thortveitite-type indium pyrosilicate by r2SCAN for the defects, against the other code's G0W0 band edges -> p-type pinning level above the G0W0 valence band edge 2.21 eV, n-type doping limit below the G0W0 CBM -0.52 eV